Calculated properties

CrTeSe₄ (P2/m, #10) was studied in r2SCAN+rVV10, where its calculated band gap equals 0.00 eV.

Within r²SCAN, VMgBiO₅ (P2₁/c, #14) is found to have a calculated band gap of 3.47 eV.

Within r²SCAN, AuPO₄ (C2/c, #15) is found to have a calculated band gap of 2.24 eV.

Fe₂SiO₄ (R3̄, #148) was studied in r2SCAN+U, where its calculated band gap equals 2.61 eV.